Formula  Symmetry  System  Theory  Remark  Result
Rb2VCl3F  Immm  +0.8% uniaxial strain along [001]  PBEsol+DMFT  not the ground state  long-time d-shell moment in the paramagnet (maximum over sites) 2.970 μ_B; largest instantaneous d-electron local moment 3.021 μ_B
ZrGe  Cm, #8  at a pressure of 3 GPa  PBEsol  -  average volume per atom 19 Å³ per atom
LaInSe2  Pmn21  -  HSE06  -  theoretical minimum direct band gap 1.724 eV; direction-averaged hole mass mh (harmonic mean) 0.283 m_0; Hill-averaged shear modulus GH 30.57 GPa; Young's modulus (Voigt–Reuss–Hill average) 76.64 GPa; Poisson's ratio (Voigt–Reuss–Hill average) 0.253; longitudinal wave velocity of the polycrystalline aggregate 3.816 km/s
NbCo4Ag  F-43m  -  PBEsol  -  single-crystal elastic constant C44 104.4 GPa; highest spin magnetic moment among all atomic sites 0.898 μ_B; Poisson's ratio (Voigt–Reuss–Hill average) 0.304; longitudinal wave velocity of the polycrystalline aggregate 5.870 km/s; polycrystalline transverse sound velocity 3.117 km/s; Debye characteristic temperature from elastic data 450.6 K
NaBiSSe  R3m, #160  -  r2SCAN  -  formation energy from the elements -0.9 eV per atom
ScAl3B8  P6/mmm, #191  -  PBEsol  -  compression modulus 197 GPa
Mg2CdTeSe2  P21, #4  -  r2SCAN  -  one-third of the trace of the high-frequency dielectric tensor 5.114; n_avg (long-wavelength limit, mean over directions) 2.261
Sr2Ir2GaSi  P4mm, #99  -  PET-OMAD-S (machine-learned potential)  -  formation energy from the elements -0.6 eV per atom
HfWTi2Si4  Pm  -  PBEsol  -  density of states within about 0.2 eV of the Fermi energy 0.516 states/eV per atom; Hill-averaged shear modulus GH 99.74 GPa; Young's modulus (Voigt–Reuss–Hill average) 251.6 GPa; Poisson's ratio (Voigt–Reuss–Hill average) 0.262; longitudinal wave velocity of the polycrystalline aggregate 6.212 km/s; polycrystalline transverse sound velocity 3.530 km/s
ScNbO4  Pnc2, #30  -  TPSS  doubtful: it includes the strain energy of another functional's geometry  formation energy from the elements -3.1 eV per atom
InGa2As3  Cmc21, #36  -  PET-MAD-S 1.6 (machine-learned potential)  -  formation energy from the elements -0.4 eV per atom
ordered Zr0.5Ti0.5V5  C2/m, #12  -  PBEsol  -  polycrystalline transverse sound velocity 1.914 km/s; Debye characteristic temperature from elastic data 269.1 K
Hf4AlSiC2  P-6m2, #187  -  HSE06  -  theoretical band gap 0.0 eV
Tl2AgRhH6  P-3m1  -  OFR2  -  formation energy from the elements 0.1 eV per atom
Li2CaI4  Cmmm, #65  -  PBEsol  -  lowest optical phonon frequency at Γ (imaginary shown as negative) 39.70 cm-1; one-third of the trace of the high-frequency dielectric tensor 4.160; n_avg (long-wavelength limit, mean over directions) 2.040
NaBaCaAgBr6  R3, #146  -  r2SCAN  -  ρ 3.982 g/cm3; mean nearest-neighbour distance 2.898 Å; length of lattice vector a 7.478 Å; unit-cell parameter c 20.34 Å; average distance from Ca to its 6 nearest neighbors 2.920 Å; average distance from Ba to its 6 nearest neighbors 3.231 Å
Sn4CGe3  P-4m2, #115  -  AM05  -  average volume per atom 25 Å³ per atom
VPb2I6  C2/m, #12  -  r2SCAN+rVV10  -  average volume per atom 40 Å³ per atom
BaAgBiS3  P21/m, #11  -  PBEsol  -  formation energy from the elements -0.9 eV per atom
ordered Zn0.5Cd0.5N2F2  C2/m, #12  -  rVV10  doubtful: the cell isn't fully relaxed  formation energy from the elements -1.4 eV per atom
ScAl  P21/m  -  r2SCAN  -  theoretical band gap 0.0 eV
Zr3SeTe5  P3m1, #156  biaxially strained by +1.6% in the (0001) plane  r2SCAN+D3(BJ)  -  out-of-plane strain ε⊥ for the (0001) orientation -0.798 %
Ti3Cu4Si2  P-62m  -  MACE-MPA-0 (machine-learned potential)  -  lowest optical phonon frequency at Γ (imaginary shown as negative) 120.0 cm-1
Cs2PbS2O8  R-3m, #166  -  LDA  -  theoretical band gap 4.4 eV